Calculations on Bi2Sb2Se3Te3 (Cm, #8) with PBE+D3(BJ) yield a formation enthalpy of -0.2 eV per atom.

Calculations on a sheet of Sn2BiPCl2 with PBEsol yield a formation enthalpy of -0.3 eV per atom.